First-principles data

Task: estimate the PBEsol ΔSCF on HSE06 geometries result for an Al atom (bonded to 1 F at 1.74 Å, 4 O at 1.91 to 2.19 Å and 1 As at 2.66 Å; bonded to the added F; 1.2 Å into the amorphous Al2O3 from the interface) at an As dangling bond (backed by one Al, one Ga and one In) with added F (charge -1; spin moment 1 μB; 0.3 Å into the In0.5Ga0.5As from the interface) in a stack of Al2O3 on In0.5Ga0.5As(001) (As-term.) (remark: atoms' shifts narrowly missed their lab check; one small model of the interface; the alloy is an ordered stand-in; the passivant doesn't stay bonded at the defect; the defect has rebonded away from its first site; the frozen core made Al's shifts 12% off in test molecules).
Answer: initial-state part of the Al 2p shift (relative to the mean line inside the amorphous Al2O3 without the defect) -0.21 eV and final-state (screening) part of the Al 2p shift (relative to the mean line inside the amorphous Al2O3 without the defect) -0.74 eV